At the hybrid DFT (HSE06) level, gallium vanadate (GaVO4) [C2/m, monoclinic] shows a calculated band gap E_g of 3.90 eV. At the BLYP level, a (101) film of CaY4Pt5 (about 10 Å thick ({510} on the underlying cubic axes), with Pd for the outermost Pt) shows a WF of 2.75 eV. At the DFT-PBEsol level, the (110) surface of Mg4Cu5Zn [P4/mmm, tetragonal] (4.4 Å film) shows a WF of 3.59 eV. At the DFT-PBEsol level, Fe3Co2Pt7Ni2 [P4/mmm, tetragonal] shows an electronic DOS in a window of about ±0.4 eV centered on the Fermi energy of 1.103 states/eV per atom, a spin polarization near E_F of -32.43 %, a Voigt–Reuss–Hill shear modulus of 115.4 GPa, a polycrystalline Young's modulus (Hill) of 299.2 GPa, a C11 of 455.4 GPa and a C12 of 110.5 GPa. According to PET-OMat-S (machine-learned potential), Sc2FeIn [P4/mmm] (remark: without LO-TO splitting) has a top zone-centre optical mode of 301 1/cm. According to hybrid DFT (HSE06), In substituting for Mn in MnCr2SnO6 [R3, rhombohedral] (1 in 4) (remark: doubtful: the moment doesn't fit the electron count, so bands are partly filled on this k-mesh) has a calculated largest E_g near the Fermi energy of 2.972 eV, a calculated ε(lowest unoccupied) − ε(highest occupied) of 0.000 eV, a net spin magnetisation per cell of 9.75 Bohr magnetons and a largest local magnetic moment (spin contribution) of 4.553 Bohr magnetons. At the DFT-PBEsol level, Cu substituting for Mg in spinel Mg2VO4 (1 in 8) shows a unit-cell parameter a of 8.325 Å, an average distance from the dopant site to its 6 nearest neighbors of 2.133 Å and a relative change in mean atomic volume of -0.097 %. At the MACE-MPA-0 (machine-learned potential) level, Hf2Ta2V3C7 [R3m] shows a C44 of 219.4 GPa and a Voigt-Reuss-Hill Poisson ratio ν_VRH of 0.241. At the hybrid DFT (HSE06) level, the (010) surface of BaSrMgAs2 [Cmc2_1, orthorhombic] (17.3 Å film) shows an E_vac − E_VBM of 3.00 eV. At the DFT (LDA) level, neutral Cu on the Sb site in Cs4RbCuSb2 [R-3m, rhombohedral] (32-atom cell) shows a net spin magnetisation per cell of 0.000 Bohr magnetons and a largest local magnetic moment (spin contribution) of 0.000 Bohr magnetons. According to DFT (r2SCAN), Sr2MoWO8 [I-4m2, tetragonal] has a calculated band gap E_g of 4.53 eV. According to EAM (force field), Ti4Mo [P2_1/m, monoclinic] (remark: doubtful: it relaxed to a cell whose proportions differ from the given one's by over 8%) has a bulk modulus of 128 GPa. According to hybrid DFT (HSE06), Co substituting for Cu (site 2 of 2) in Cu2NiSnO4 [P2/m, monoclinic] (25% Co) has a unit-cell parameter a of 5.371 Å, a b of 3.171 Å, a lattice constant c of 6.077 Å, an average distance from the dopant site to its 2 nearest neighbors of 1.843 Å and a relative change in mean atomic volume of 0.523 %. According to HISS, the (10-10) surface of InBiO2 [P63/mmc] (8.7 Å film) has a calculated band gap E_g of 0.00 eV. According to DFT (r2SCAN), MgHgSe2 [Cm] has an average volume per atom of 27.8 Å3/atom. At the DFT (r2SCAN) level, Sc8Bi3AsTe4 [R-3m] shows an electronic DOS in a window of about ±0.4 eV centered on the Fermi energy of 0.529 states/eV per atom. At the rigid-ion Morse (force field) level, Ba2SrSi3O9 [R-3m, rhombohedral] shows an average volume per atom of 12.0 Å3/atom. According to MS-PBEl, CuIrIn4 [P4/mmm, tetragonal] has an average volume per atom of 21.1 Å3/atom. At the DFT-PBEsol level, Ca3SnPb2Hg3O6Cl6 [Cm, monoclinic] shows a formation enthalpy of -1.58 eV atom⁻¹. According to hybrid DFT (HSE06), a neutral missing Tl atom in cubic perovskite thallium manganese chloride (30-atom cell) has a calculated largest E_g near the Fermi energy of 4.151 eV and a calculated ε(lowest unoccupied) − ε(highest occupied) of 0.000 eV. At the DFT (r2SCAN) level, the neutral N interstitial in K3ZrNb2O9 [P-3m1, trigonal] (30-atom cell) (remark: doubtful: the average over energy may be far from the value at the Fermi level itself, and can even change the other way) shows an electronic DOS in a window of about ±0.4 eV centered on the Fermi energy of 0.093 states/eV per atom. At the TM level, a neutral missing Ge atom in Fe6BGe2 [P-62m, hexagonal] (27-atom cell) shows an electronic DOS in a window of about ±0.4 eV centered on the Fermi energy of 0.641 states/eV per atom, a spin polarization near E_F of -39.58 %, a net spin magnetisation per cell of 39.44 Bohr magnetons and a largest local magnetic moment (spin contribution) of 2.441 Bohr magnetons. At the DFT-PBEsol level, Cd substituting for Ag in phi-AgIn2 (12.5% Cd) shows an electronic DOS in a window of about ±0.4 eV centered on the Fermi energy of 0.377 states/eV per atom. According to DFT (r2SCAN), the (110) surface of Ti2InGa [P4/mmm, tetragonal] (8.1 Å film) has a WF of 4.13 eV. According to DFT-PBEsol, the (001) surface of Cr2Co [I4/mmm, tetragonal] (11.1 Å film) has a surface energy of 3.73 J/m2. According to DFT (LDA), the (100) surface of Rb2MgHF3 [Immm, orthorhombic] (10.1 Å film) has an electron affinity χ of 1.06 eV. According to DFT (r2SCAN), Ge substituting for In in famatinite-type InGa3P4 (1 in 4) has a unit-cell parameter a of 5.565 Å, a lattice constant c of 11.02 Å, an average distance from the dopant site to its 4 nearest neighbors of 2.443 Å and a relative change in mean atomic volume of -0.806 %. According to DFT-PBEsol, Ca5Sn2Sb [I4/mcm, tetragonal] has an electronic DOS in a window of about ±0.4 eV centered on the Fermi energy of 0.343 states/eV per atom. According to hybrid DFT (HSE06), the (11-20) surface of BaAuGe [P-6m2, hexagonal] (8.9 Å film) has a WF of 3.11 eV. At the hybrid DFT (HSE06) level, Ba2GaSe [P2_1/m, monoclinic] shows a calculated band gap E_g of 0.00 eV. According to MACE-MPA-0 (machine-learned potential), Ta substituting for Sb (5-fold site) in Sb2AsS2 [C2/m, monoclinic] (1 in 12) (remark: doubtful: it includes the strain energy of another functional's geometry) has a substitution energy of -1.02 eV. According to hybrid DFT (HSE06), the (110) surface of TiPd3Zn2 [P4/mmm, tetragonal] (8.1 Å film) has a calculated band gap E_g of 0.00 eV.